Simulation summary

Compound & Symmetry & Functional & G$_{H}$ [GPa] & VRH-averaged elastic modulus E [GPa] & Maximum zone-centre vibrational frequency of the computational cell [1/cm] & Enthalpy of mixing ΔH$_{mix}$ from the Pm end members GeSi$_{2}$N$_{4}$ and GeSn$_{2}$N$_{4}$ [meV per atom] \\
\hline
Ge$_{2}$SnSi$_{3}$N$_{8}$ & Pm & SevenNet-l3i5+D3(BJ) (machine-learned potential) & 72.90 & 185.5 & 983.4 & 90.27 \\